DFT results

With RPBE//rev-vdW-DF2, we obtain for SiCl2* dissociation into SiCl* and Cl* on Si-terminated Mo3Si(110) with 8.9 preadsorbed C atoms per nm² (surface cell area 1.35 nm²) (remark: the saddle has no imaginary mode on a rigid slab; the surface itself rearranges; may include a further rebuilding of the surface; any barrier to entering the layer is left out) a transition-state energy referenced to the vapour-phase reactant of -0.75 eV.
With optB88-vdW//rev-vdW-DF2, we obtain for the reaction Mo((CH3)3CN)2(N(CH3)2)2* → Mo((CH3)3CN)(N(CH3)2)2* + (CH3)3CN* on Mo(321) precovered with 3.0 N(CH3)2 per nm² (surface cell area 1.67 nm²) (remark: the same calculation in rev-vdW-DF2 missed its lab check on clean surfaces' barriers; the saddle has no imaginary mode on a rigid slab; any barrier to entering the layer is left out) a transition-state energy referenced to the vapour-phase reactant of 0.76 eV.
Calculations on the reaction Co(CO)4* → Co(CO)3* + CO* on Al/Co-terminated CoAl(110) precovered with 4.4 H per nm² (0.91 nm² cell) with rev-vdW-DF2 (remark: this method missed its lab check on clean surfaces' barriers) yield a transition-state energy referenced to the vapour-phase reactant of -3.75 eV.
Calculations on dissociation of adsorbed RuO4 into RuO3* and O* on the Ru/Si-terminated (110) surface of CsCl-type RuSi at a Cl precoverage of 6.2 nm⁻² (surface cell area 0.97 nm²) with rev-vdW-DF2 (remark: this method missed its lab check on clean surfaces' barriers; the saddle has no imaginary mode on a rigid slab; the surface itself rearranges; the layer rearranges into a higher form than its reference, and a lower one may exist; the search may have missed a lower arrangement of the layer) yield a transition-state energy referenced to the vapour-phase reactant of -3.72 eV and a change in apparent activation energy relative to the clean surface, both measured from the gas phase of 0.14 eV.
Calculations on the reaction Hf(CH3)2Cp2* → Hf(CH3)Cp2* + CH3* on Hf/N-terminated HfN(100) with r2SCAN+rVV10//rev-vdW-DF2 (remark: the same calculation in rev-vdW-DF2 missed its lab check) yield a transition-state energy referenced to the vapour-phase reactant of -0.73 eV.
Calculations on the reaction Si3H8* → SiH3SiH2* + SiH3* on Si-terminated MnP-type RhSi(011) (axes b < a < c) precovered with 10.1 F per nm² (surface cell area 1.58 nm²) with r2SCAN+rVV10//rev-vdW-DF2 (remark: the same calculation in rev-vdW-DF2 missed its lab check on clean surfaces' barriers; the layer has a lower arrangement that the search missed; the surface itself rearranges; counts from the reactant's rearranged layer; the top may be too high, as its layer is in a higher form than the reactant's; may include a further rebuilding of the surface; only an estimate, as no saddle converged) yield a transition-state energy referenced to the vapour-phase reactant of 0.37 eV.
Calculations on the reaction WCl6* → WCl5* + Cl* on Si-terminated tetragonal WSi2(112) precovered with 4.8 CH3 per nm² (1.24 nm² cell) with r2SCAN+rVV10//rev-vdW-DF2 (remark: the same calculation in rev-vdW-DF2 missed its lab check on clean surfaces' barriers; the barrier may be too high, as the path starts above the reactants' lowest state; the layer rearranges into a higher form than its reference, and a lower one may exist; any barrier to entering the layer is left out) yield a transition-state energy referenced to the vapour-phase reactant of -0.41 eV.
Calculations on the reaction AlH3(N(CH3)3)* → AlH3* + N(CH3)3* on Al-terminated θ-CuAl2(001) precovered with 21.9 Cu per nm² (surface cell area 1.46 nm²) with RPBE//rev-vdW-DF2 (remark: the layer has a lower arrangement that the search missed; the surface itself rearranges; counts from the reactant's rearranged layer; the layer is metastable) yield a transition-state energy referenced to the vapour-phase reactant of -0.79 eV and a change in apparent activation energy relative to the clean surface, both measured from the gas phase of -0.48 eV.
With rev-vdW-DF2, we obtain for Al(CH3)2Cl* dissociation into Al(CH3)2* and Cl* on Al-terminated Al3Ti(110) with 8.6 preadsorbed Br atoms per nm² (surface cell area 1.4 nm²) (remark: this method missed its lab check on clean surfaces' barriers; the layer has a lower arrangement that the search missed; the surface itself rearranges; counts from the reactant's rearranged layer; the top may be too high, as its layer is in a higher form than the reactant's; may include a further rebuilding of the surface) a transition-state energy referenced to the vapour-phase reactant of 1.10 eV.
Calculations on the reaction Rh(C2H4)2(acac)* → Rh(CH3C(O)CHC(CH2)O)(C2H4)2* + H* on Rh(111) precovered with 1.3 acac per nm² (1.57 nm² cell, acac: acetylacetonate) with optB88-vdW//rev-vdW-DF2 (remark: the same calculation in rev-vdW-DF2 missed its lab check on clean surfaces' barriers; any barrier to entering the layer is left out) yield a transition-state energy referenced to the vapour-phase reactant of -1.79 eV.
Calculations on the reaction NH3* → NH2* + H* on Ir(111) precovered with 9.7 O per nm² (1.03 nm² cell) with optB88-vdW//rev-vdW-DF2 (remark: the same calculation in rev-vdW-DF2 missed its lab check on clean surfaces' barriers; the barrier may be too high, as the path starts above the reactants' lowest state; the layer rearranges into a higher form than its reference, and a lower one may exist; the search may have missed a lower arrangement of the layer) yield a transition-state energy referenced to the vapour-phase reactant of 0.75 eV and a change in apparent activation energy relative to the clean surface, both measured from the gas phase of 0.70 eV.
Calculations on the reaction CH3OH* → CH3O* + H* on Ru(0001) precovered with 1.9 chd per nm² (1.59 nm² cell, chd: 1,3-cyclohexadiene) with r2SCAN+rVV10//rev-vdW-DF2 (remark: the same calculation in rev-vdW-DF2 missed its lab check on clean surfaces' barriers; any barrier to entering the layer is left out) yield a transition-state energy referenced to the vapour-phase reactant of -0.09 eV.
Calculations on the reaction RuCp2* → Ru(cyclo[CCHCHCHCH])(Cp)* + H* on Al-terminated RuAl(100) precovered with 16.1 H per nm² (1.61 nm² cell) with optB88-vdW//rev-vdW-DF2 (remark: the same calculation in rev-vdW-DF2 missed its lab check on clean surfaces' barriers; the barrier may be too high, as the path starts above the reactants' lowest state; the barrier may be too low, as DFT didn't follow the whole path; any barrier to entering the layer is left out) yield a transition-state energy referenced to the vapour-phase reactant of -0.95 eV.
With RPBE//rev-vdW-DF2, we obtain for the reaction Ni(CH2CHCH2)(Cp)* → Ni(cyclo[CCHCHCHCH])(CH2CHCH2)* + H* on Ni/Si-terminated NiSi(111) precovered with 2.6 N(CH3)2 per nm² (surface cell area 1.16 nm²) (remark: the barrier may be too high, as the path starts above the reactants' lowest state; the layer rearranges into a higher form than its reference, and a lower one may exist; any barrier to entering the layer is left out) a transition-state energy referenced to the vapour-phase reactant of 2.39 eV.
With r2SCAN+rVV10//rev-vdW-DF2, we obtain for the reaction SiCl4* → SiCl3* + Cl* on Si-terminated TaSi2(10-12) precovered with 6.5 I per nm² (1.53 nm² cell) (remark: the same calculation in rev-vdW-DF2 missed its lab check on clean surfaces' barriers; the barrier may be too high, as the path starts above the reactants' lowest state; the surface itself rearranges; the layer rearranges into a higher form than its reference, and a lower one may exist; the search may have missed a lower arrangement of the layer; DFT didn't follow the whole path) a transition-state energy referenced to the vapour-phase reactant of 2.80 eV and a change in apparent activation energy relative to the clean surface, both measured from the gas phase of 2.64 eV.
Calculations on the surface reaction AlH(CH3)2(ads) → Al(CH3)2(ads) + H(ads) on Al/Sc-terminated Al3Sc(111) initially covered with N(CH3)2 at 4.3 per nm² (surface cell area 1.16 nm²) with RPBE//rev-vdW-DF2 (remark: any barrier to entering the layer is left out) yield a transition-state energy referenced to the vapour-phase reactant of 0.00 eV.
With optB88-vdW//rev-vdW-DF2, we obtain for the reaction MoH2Cp2* → MoH2(cyclo[CCHCHCHCH])(Cp)* + H* on Si-terminated tetragonal MoSi2(112) precovered with 4.8 I per nm² (surface cell area 1.65 nm²) (remark: the same calculation in rev-vdW-DF2 missed its lab check on clean surfaces' barriers; the surface itself rearranges; the layer rearranges into a higher form than its reference, and a lower one may exist; any barrier to entering the layer is left out) a transition-state energy referenced to the vapour-phase reactant of 0.10 eV.
Calculations on SiH3CH3* → SiH2CH3* + H* on Co/Si-terminated CoSi(100) with 3.2 Me-amd per nm² (1.56 nm² cell, Me-amd: N,N'-dimethylacetamidinate) with RPBE//rev-vdW-DF2 (remark: the layer has a lower arrangement that the search missed) yield a transition-state energy referenced to the vapour-phase reactant of 1.60 eV.
Calculations on the reaction Ti(CH3)2Cp2* → Ti(CH3)2(Cp)* + (Cp)* on Si-terminated C54-TiSi2(111) precovered with 3.9 N(CH3)2 per nm² (surface cell area 1.82 nm²) with RPBE//rev-vdW-DF2 (remark: the search may have missed a lower arrangement of the layer; a lower path may have been missed; only an estimate, as no saddle converged) yield a transition-state energy referenced to the vapour-phase reactant of 3.37 eV.
With RPBE//rev-vdW-DF2, we obtain for the surface step Ni(CH2CHCH2)2(ads) → Ni(CH2CHCH2)(ads) + CH2CHCH2(ads) on Al/Ni-terminated NiAl(110) with a preadsorbed CH3 coverage of 6.4 nm⁻² (surface cell area 0.94 nm²) (remark: the barrier may be far too high, as the path may not begin at the reactant's lowest pose; the layer rearranges into a higher form than its reference, and a lower one may exist) a transition-state energy referenced to the vapour-phase reactant of 2.73 eV.
Calculations on the reaction HF* → F* + H* on Si-terminated PtSi(011) (axes b < a < c) precovered with 5.7 F per nm² (1.58 nm² cell) with optB88-vdW//rev-vdW-DF2 (remark: the same calculation in rev-vdW-DF2 missed its lab check on clean surfaces' barriers; the surface itself rearranges; counts from the reactant's rearranged layer; the top may be too high, as its layer is in a higher form than the reactant's) yield a transition-state energy referenced to the vapour-phase reactant of 0.86 eV and a change in apparent activation energy relative to the clean surface, both measured from the gas phase of 0.79 eV.
Calculations on SiBr2Cl2_ad → SiBr2Cl_ad + Cl_ad on the (010) facet of ScSi terminated by both Sc and Si (axis lengths c < a < b) with RPBE//rev-vdW-DF2 (remark: it probably has a faster way to split; only an estimate, as no saddle converged; a reactant or product has no intact minimum) yield a transition-state energy referenced to the vapour-phase reactant of -0.08 eV.
Calculations on Si(CH3)3(OC(CH3)(CHC(CH3)(O)))* → acac* + Si(CH3)3* on Co(0001) (acac: acetylacetonate) with RPBE//rev-vdW-DF2 yield a transition-state energy referenced to the vapour-phase reactant of 2.09 eV.
With RPBE//rev-vdW-DF2, we obtain for the reaction Ti(CH3)2Cp2* → Ti(CH3)2(Cp)* + (Cp)* on Si-terminated TiSi(210) (axes b < c < a) (remark: DFT didn't follow the whole path; the saddle is mainly another motion than the bond's breaking) a transition-state energy referenced to the vapour-phase reactant of 1.77 eV.
Calculations on the reaction AlI3* → AlI2* + I* on Al-terminated γ-TiAl(110) precovered with 17.5 F per nm² (surface cell area 1.37 nm²) with optB88-vdW//rev-vdW-DF2 (remark: the same calculation in rev-vdW-DF2 missed its lab check on clean surfaces' barriers; the layer has a lower arrangement that the search missed; the surface itself rearranges; the layer rearranges into a lower form than its reference; the search may have missed a lower arrangement of the layer; may include a further rebuilding of the surface; the path may rise further; any barrier to entering the layer is left out; only an estimate, as no saddle converged) yield a transition-state energy referenced to the vapour-phase reactant of -0.96 eV.
With optB88-vdW//rev-vdW-DF2, we obtain for the reaction AlH3(N(CH3)3)* → AlH3* + N(CH3)3* on Al/Ir-terminated IrAl(110) precovered with 6.8 Cl per nm² (surface cell area 1.02 nm²) (remark: the same calculation in rev-vdW-DF2 missed its lab check on clean surfaces' barriers; any barrier to entering the layer is left out) a transition-state energy referenced to the vapour-phase reactant of -2.33 eV.